Simulation summary

Crystal	Space group	Case	Theory	Result
B2 VRu	Pm-3m	Hf substituting for V, 1 in 16	PBEsol+DMFT	largest lasting moment of a d shell in the paramagnet 0.499 μB; largest instantaneous moment of a d shell 1.908 μB
Cu5PtCo3	Fmm2	-	PBEsol+DMFT	largest lasting moment of a d shell in the paramagnet 1.440 μB; largest instantaneous moment of a d shell 1.790 μB; mass enhancement of the quasiparticles 4.967
β-As2Te3	-	Pd_Te (3-fold site), 1 of 21 replaced	PBEsol+DMFT	largest lasting moment of a d shell in the paramagnet 0.003 μB; largest instantaneous moment of a d shell 0.703 μB
SnVW2S8	Cm	Mo_W (site 1 of 2), 1 of 4 replaced	PBEsol+DMFT	largest lasting moment of a d shell in the paramagnet 0.386 μB; largest instantaneous moment of a d shell 1.853 μB
Ni5SnGe	P4/mmm	Si substituting for Ge, 1 in 4	PBEsol+DMFT	largest lasting moment of a d shell in the paramagnet 0.032 μB; largest instantaneous moment of a d shell 0.977 μB
Rh2CrTe4	C2/m	(110)-oriented surface, 11.3 Å thick layer	PBEsol+DMFT	largest lasting moment of a d shell in the paramagnet 3.610 μB; largest instantaneous moment of a d shell 3.815 μB
Cu6MoO8	Pm-3	neutral He interstitial, 30-atom cell	PBEsol+DMFT	largest lasting moment of a d shell in the paramagnet 1.853 μB; largest instantaneous moment of a d shell 2.205 μB
Rh4Ir5	I4/mmm	(100)-oriented surface, 4.0 Å thick layer	PBEsol+DMFT	largest lasting moment of a d shell in the paramagnet 0.238 μB; largest instantaneous moment of a d shell 1.316 μB; mass enhancement of the quasiparticles 1.191
AgTiZr	P4/nmm	-	PBEsol+DMFT	largest lasting moment of a d shell in the paramagnet 0.188 μB; largest instantaneous moment of a d shell 1.662 μB; mass enhancement of the quasiparticles 1.120
Hf3MnN	Cmcm	-	PBEsol+DMFT	largest lasting moment of a d shell in the paramagnet 0.678 μB; largest instantaneous moment of a d shell 2.082 μB; mass enhancement of the quasiparticles 1.260
Nb2Ba3O7	I4/mmm	-	PBEsol+DMFT	largest lasting moment of a d shell in the paramagnet 0.209 μB; largest instantaneous moment of a d shell 1.486 μB
Zr2TiNbN4	P4mm	O substituting for N (next to 4 Nb, 1 Ti and 1 Zr), 1 in 16	PBEsol+DMFT	largest lasting moment of a d shell in the paramagnet 0.167 μB; largest instantaneous moment of a d shell 1.607 μB
SrLaCoH6	F-43m	(110) surface, 5.1 Å film	PBEsol+DMFT	largest lasting moment of a d shell in the paramagnet 0.279 μB; largest instantaneous moment of a d shell 1.310 μB; mass enhancement of the quasiparticles 1.123
GaAlIn2Ni12	I4/mmm	-	PBEsol+DMFT	largest lasting moment of a d shell in the paramagnet 0.201 μB; largest instantaneous moment of a d shell 1.017 μB; mass enhancement of the quasiparticles 1.772
L21 Co2FeGe	-	Al_Ge, 1 of 8 replaced	PBEsol+DMFT	largest lasting moment of a d shell in the paramagnet 2.567 μB; largest instantaneous moment of a d shell 2.758 μB
Co3Si	Fm-3m	-	PBEsol+DMFT	largest lasting moment of a d shell in the paramagnet 1.594 μB; largest instantaneous moment of a d shell 1.842 μB
RbKAg2Te2	P-3m1	Co substituting for Ag, 1 in 8	PBEsol+DMFT	largest lasting moment of a d shell in the paramagnet 1.938 μB; largest instantaneous moment of a d shell 1.979 μB
FeCo4Ni8	C2/m	(100) surface, 3.9 Å film	PBEsol+DMFT	largest lasting moment of a d shell in the paramagnet 2.455 μB; largest instantaneous moment of a d shell 2.704 μB
MoVTa4	I4/mmm	-	PBEsol+DMFT	largest lasting moment of a d shell in the paramagnet 0.599 μB; largest instantaneous moment of a d shell 1.941 μB; mass enhancement of the quasiparticles 1.188
Mn7P4	P-6m2	-	PBEsol+DMFT	largest lasting moment of a d shell in the paramagnet 3.496 μB; largest instantaneous moment of a d shell 3.658 μB
Co3Pt5	P4/mmm	Pd substituting for Pt (site 3 of 3), 5% Pd	PBEsol+DMFT	largest lasting moment of a d shell in the paramagnet 1.487 μB; largest instantaneous moment of a d shell 1.858 μB
Sn6V6Y	P6/mmm	In_Sn (6-fold site), doped with 16.7% indium	PBEsol+DMFT	largest lasting moment of a d shell in the paramagnet 0.340 μB; largest instantaneous moment of a d shell 1.971 μB
AlCuIrRu	P4mm	(110)-oriented surface, 8.1 Å thick layer	PBEsol+DMFT	largest lasting moment of a d shell in the paramagnet 0.202 μB; largest instantaneous moment of a d shell 1.534 μB; mass enhancement of the quasiparticles 1.108
Cu2Y2O5	C2/m	(100)-oriented surface, 5.7 Å thick layer	PBEsol+DMFT	largest lasting moment of a d shell in the paramagnet 0.708 μB; largest instantaneous moment of a d shell 0.897 μB
Al2Fe	P4/mmm	Zn_Fe, 1 of 8 replaced	PBEsol+DMFT	largest lasting moment of a d shell in the paramagnet 0.615 μB; largest instantaneous moment of a d shell 1.736 μB
Heusler Co2MnGa	Fm-3m	-	PBEsol+DMFT	largest lasting moment of a d shell in the paramagnet 3.294 μB; largest instantaneous moment of a d shell 3.506 μB
PtFe3N	R-3m	-	PBEsol+DMFT	largest lasting moment of a d shell in the paramagnet 2.050 μB; largest instantaneous moment of a d shell 2.518 μB
CrSi4P4	P1	Si_i^×, cell size N_atoms = 36	PBEsol+DMFT	largest lasting moment of a d shell in the paramagnet 2.187 μB; largest instantaneous moment of a d shell 2.677 μB
MoZnO4	P2/c	Fe_Zn, 1 of 4 replaced	PBEsol+DMFT	largest lasting moment of a d shell in the paramagnet 3.806 μB; largest instantaneous moment of a d shell 3.839 μB
Ni2TiSc	P4/mmm	Pt_Ni, doped with 25% platinum	PBEsol+DMFT	largest lasting moment of a d shell in the paramagnet 0.140 μB; largest instantaneous moment of a d shell 1.620 μB
CaRhBi	Pnma	(100) surface, 3.6 Å film	PBEsol+DMFT	largest lasting moment of a d shell in the paramagnet 0.026 μB; largest instantaneous moment of a d shell 1.078 μB
Cs2CaMnF6	Fm-3m	O substituting for F, 1 in 18	PBEsol+DMFT	largest lasting moment of a d shell in the paramagnet 4.923 μB; largest instantaneous moment of a d shell 4.930 μB